crystal	system	functional	remark	result
N2H4 adsorbed on Mo(110) with a precoverage of 7.1 CO nm⁻²	surface cell area 1.12 nm²	rev-vdW-DF2	this method missed its lab check on clean surfaces	binding energy to the surface (negative if bound) -2.30 eV; ΔΔE_ads vs. clean surface (positive = weaker binding) -0.56 eV
CH4 on an otherwise clean Ag(111) surface	molecular adsorption, coverage 0.87 nm⁻²	r2SCAN+rVV10	this method missed its lab check	ΔE_ads (negative means binding) -0.16 eV
Al(acac)Cl2 adsorbed on Al/Cu-terminated θ-CuAl2(101)	acac: acetylacetonate	r2SCAN+rVV10//rev-vdW-DF2	the same calculation in rev-vdW-DF2 missed its lab check; some starts fell apart, so it may be short-lived	binding energy to the surface (negative if bound) -1.22 eV; formation energy with Al(s), CH4(g), H2O(g), HCl(g) and H2(g) as reference species 0.34 eV
N2* on hfac-precovered Ru(0001) (1.3 hfac/nm²)	1.59 nm² cell, hfac: hexafluoroacetylacetonate	r2SCAN+rVV10//rev-vdW-DF2	the same calculation in rev-vdW-DF2 missed its lab check on clean surfaces	binding energy to the surface (negative if bound) -0.92 eV
Mo(C6H6)2/C6H6-covered tetragonal MoSi2(112) (Si-terminated, 1.2 C6H6/nm²)	surface cell area 1.65 nm²	optB88-vdW//rev-vdW-DF2	the same calculation in rev-vdW-DF2 missed its lab check on clean surfaces; an adsorbed state may be short-lived	binding energy to the surface (negative if bound) -1.21 eV; ΔΔE_ads vs. clean surface (positive = weaker binding) -0.06 eV
MoCl5 adsorbed on bare Ta(110)	coverage 0.81 per nm², intact	r2SCAN+rVV10	this method missed its lab check; at best metastable, as a reacted form is lower in r2SCAN+rVV10	ΔE_ads (negative means binding) -8.87 eV
CH3Cl/Ni2Al3(10-11) (Al-terminated)	-	rev-vdW-DF2	this method missed its lab check	binding energy to the surface (negative if bound) -0.45 eV; formation energy referenced to gas-phase CH4, HCl and H2 0.39 eV
CHF3 adsorption on fluorinated rutile-phase SnO2(110) (4.7 F_t and 4.7 F_br per nm²)	molecular adsorption, coverage 0.78 nm⁻²	ωB97M-V//r2SCAN+rVV10	not checked against measurements; depends on the slab's thickness	ΔE_ads (negative means binding) -0.33 eV
CO adsorbed on α-cristobalite SiO2(101) with 4.9 OCH3 per nm²	molecular adsorption, coverage 0.61 nm⁻²	RPBE-D3//r2SCAN+rVV10	not checked against measurements; at best metastable, as a reacted form is lower in r2SCAN+rVV10	ΔE_ads (negative means binding) -0.10 eV
NiCp(NO) adsorbed on Al/Ni-terminated NiAl(110) precovered with 12.8 Al per nm²	0.94 nm² cell	rev-vdW-DF2	this method missed its lab check on clean surfaces; the surface itself rearranges	binding energy to the surface (negative if bound) -3.30 eV
O2 on unpassivated Ge(111) (2×2) with adatoms and rest atoms	molecular adsorption, coverage 0.60 nm⁻²	RPBE-D3//r2SCAN+rVV10	the same calculation in r2SCAN+rVV10 missed its lab check; at best metastable, as a reacted form is lower in r2SCAN+rVV10; a bond of the surface opens	ΔE_ads (negative means binding) -0.49 eV
Cl on PtSi(011) (b < a < c), Si-terminated and precovered with 17.7 Pt adatoms/nm²	surface cell area 1.58 nm²	optB88-vdW//rev-vdW-DF2	the same calculation in rev-vdW-DF2 missed its lab check on clean surfaces	binding energy to the surface (negative if bound) -3.05 eV; ΔΔE_ads vs. clean surface (positive = weaker binding) 0.74 eV
ZnEt2 adsorbed on β-Si3N4(0001) with 6.0 Cl and 6.0 NH per nm²	molecular adsorption, coverage 0.67 nm⁻²	RPBE-D3//r2SCAN+rVV10	not checked against measurements; at best metastable, as a reacted form is lower in r2SCAN+rVV10	ΔE_ads (negative means binding) -0.39 eV
Rh(CH2CHCH2)(CO)2 adsorbed on Al/Rh-terminated RhAl(110) precovered with 5.9 CH3 per nm²	1.01 nm² cell	r2SCAN+rVV10//rev-vdW-DF2	the same calculation in rev-vdW-DF2 missed its lab check on clean surfaces	binding energy to the surface (negative if bound) -2.67 eV; ΔΔE_ads vs. clean surface (positive = weaker binding) 0.66 eV
Si2Cl6 on hydroxylated monoclinic HfO2(001) with 7.6 bridging OH per nm²	molecular adsorption, coverage 0.95 nm⁻²	rev-vdW-DF2//r2SCAN+rVV10	not checked against measurements; partly dissociated, with a bond stretched by over 18%	ΔE_ads (negative means binding) -1.80 eV
TaCl5 adsorbed on Si(111)-(1×1)-Cl with monolayer Cl termination of the top Si atoms	molecular adsorption, coverage 0.87 nm⁻²	HSE06-D3//r2SCAN+rVV10	not checked against measurements	ΔE_ads (negative means binding) -0.47 eV